Simulation summary

Task: estimate the HSE result for Zn(Cu) in HfPt6Cu in P4/mmm (1 in every 4 substituted).
Answer: DOS within ~0.4 eV of EF 0.588 states/eV per atom

Task: estimate the r2SCAN+D3(BJ) result for a neutral Cu-on-Ga antisite in IrPdCuGa in F-43m (32-atom cell).
Answer: DOS within ~0.4 eV of EF 0.508 states/eV per atom

Task: estimate the vdW-DF-cx result for Ti2NAs in P6_3/mmc.
Answer: DOS within ~0.4 eV of EF 0.380 states/eV per atom

Q: What does r2SCAN+D3(BJ) give for Cl(Se) (site 1 of 6) in NbMo3Se6Te2 in P1 (1 in every 12 substituted)?
A: The DOS within ~0.4 eV of EF is 0.472 states/eV per atom.

Q: What does r²SCAN give for a neutral Pd-on-Ru antisite in Nb2RuPd5 in Pbam (32-atom cell)?
A: The DOS within ~0.4 eV of EF is 0.809 states/eV per atom.

Task: estimate the GGA-PBEsol result for Cl substituting for S (5-fold site) in RbUCuS3 in Cmcm (1 in 18).
Answer: DOS within ~0.4 eV of EF 0.990 states/eV per atom, spin polarization near the Fermi level 97.47 %, total magnetic moment per cell 13 μ_B and max. atomic spin moment ms 1.954 μ_B

Q: What does GGA-PBEsol give for C(N)^{0} (next to 4 Ta) in Ta3NbC2N2 in P3m1 (calculated in a cell of 32 atoms)?
A: The DOS within ~0.4 eV of EF is 0.573 states/eV per atom.

Task: estimate the GGA-PBEsol result for Cr3HfTi2N6 in P3m1.
Answer: DOS within ~0.4 eV of EF 0.455 states/eV per atom, spin polarization near the Fermi level 14.85 % and max. atomic spin moment ms 2.154 μ_B

Task: estimate the DFT-LDA result for YAlSi in P31m.
Answer: DOS within ~0.4 eV of EF 0.422 states/eV per atom

Q: What does r2SCAN+SOC give for NbPd6Zn in P4/mmm?
A: The DOS within ~0.4 eV of EF is 0.439 states/eV per atom.

Q: What does r²SCAN give for VCrIr6 in P-6m2?
A: The DOS within ~0.4 eV of EF is 0.621 states/eV per atom.

Q: What does BEEF-vdW give for Ti(Ge) in L21 MnCo2Ge (1 in every 8 substituted)?
A: The DOS within ~0.4 eV of EF is 0.366 states/eV per atom, the spin polarization near the Fermi level is 77.28 %, the total magnetic moment per cell is 40 μ_B and the max. atomic spin moment ms is 3.145 μ_B.

Task: estimate the DFT-LDA result for Hf(Zr) (site 1 of 2) in Zr3N2 in C2/m (1 in every 21 substituted).
Answer: DOS within ~0.4 eV of EF 0.444 states/eV per atom

Q: What does r2SCAN+D4 give for InGaNAs in Cm?
A: The DOS within ~0.4 eV of EF is 0.106 states/eV per atom.

Task: estimate the HSE06+D3(BJ) result for IrNiSe4 in C2/m.
Answer: DOS within ~0.4 eV of EF 0.255 states/eV per atom

Task: estimate the mBEEF result for W2HfTiSi2Ge6 in C2.
Answer: DOS within ~0.4 eV of EF 0.347 states/eV per atom

Q: What does DFT-LDA give for Au(Cu) in Pt7Cu2 in P-31m (1 in every 6 substituted)?
A: The DOS within ~0.4 eV of EF is 1.139 states/eV per atom.

Q: What does r²SCAN give for Vac(Ce)^{0} in CeCo3B2 in P6/mmm (calculated in a cell of 36 atoms) (remark: doubtful)?
A: The DOS within ~0.4 eV of EF is 0.698 states/eV per atom.

Q: What does DFT-LDA give for La8SbP3Te4 in R-3m?
A: The DOS within ~0.4 eV of EF is 0.393 states/eV per atom.

Task: estimate the r2SCAN+SOC result for Vac(Ca)^{0} in ordered Sr0.5Ca0.5Ga2 in F-43m (calculated in a cell of 48 atoms) (remark: doubtful).
Answer: DOS within ~0.4 eV of EF 0.497 states/eV per atom

Q: What does HSE give for CaPt3B in Pm?
A: The DOS within ~0.4 eV of EF is 0.276 states/eV per atom.

Q: What does GGA-PBEsol give for Hf3CSb in Cmcm?
A: The DOS within ~0.4 eV of EF is 0.411 states/eV per atom.

Q: What does MVS give for IrAg2Zn8 in Immm?
A: The DOS within ~0.4 eV of EF is 0.242 states/eV per atom.

Task: estimate the r2SCAN+rVV10 result for CoPt3Ni3 in Imm2.
Answer: DOS within ~0.4 eV of EF 0.980 states/eV per atom, spin polarization near the Fermi level -63.13 % and max. atomic spin moment ms 2.170 μ_B

Task: estimate the OFR2 result for Bi substituting for Sb (10-fold site) in Ni5Sb2 in P-1 (1 in 8).
Answer: DOS within ~0.4 eV of EF 0.784 states/eV per atom

Q: What does optPBE-vdW give for MgCd3HgO5 in Cm?
A: The DOS within ~0.4 eV of EF is 0.149 states/eV per atom.

Q: What does HSE give for Cu3NiTe4 in P-43m?
A: The DOS within ~0.4 eV of EF is 0.526 states/eV per atom.

Task: estimate the GGA-PBEsol result for Hg(Al) in C38-type MnAlGe (1 in every 8 substituted).
Answer: DOS within ~0.4 eV of EF 0.534 states/eV per atom, spin polarization near the Fermi level -29.78 %, total magnetic moment per cell 15.05 μ_B and max. atomic spin moment ms 2.014 μ_B

Task: estimate the HSE03 result for rhombohedral perovskite LaCuO3.
Answer: DOS within ~0.4 eV of EF 0.210 states/eV per atom

Task: estimate the HSE result for Cd substituting for Sn (site 2 of 3) in Mg4Pd2Sn5 in P2/m (1 in 15).
Answer: DOS within ~0.4 eV of EF 0.287 states/eV per atom

Task: estimate the MS1 result for Co(Ni) (4-fold site) in AuNi5Te8 in I-4m2 (1 in every 10 substituted).
Answer: DOS within ~0.4 eV of EF 0.585 states/eV per atom

Task: estimate the r2SCAN+rVV10 result for Au(Ir) (10-fold site) in ZrIrSn in P-62c (1 in every 12 substituted).
Answer: DOS within ~0.4 eV of EF 0.303 states/eV per atom